crystal, space group, system, functional, remark, result
beta-GaS, P6_3/mmc, "nanosheet, 3 monolayers", optB86b-vdW, -, electron affinity χ 4.09 eV
Sn2GeSiO8, I-4, -, PBEsol, -, mean atomic volume 10.1 Å^3/atom
HfNbAlC, P-3m1, "N dopant on a C site (N_C) (next to 6 Nb), on 1 of 8 sublattice sites", PBE, -, "a 3.190 angstrom; lattice constant c 14.15 angstrom; ⟨dNN⟩ (dopant site, 6-fold coordination) 2.196 angstrom; change in cell volume per atom -0.312 %"
ScGe(001) slab, Cmcm, film thickness 5.6 Å, PBE, doubtful: it includes the strain energy of another functional's geometry, E_surf 1.22 J m⁻²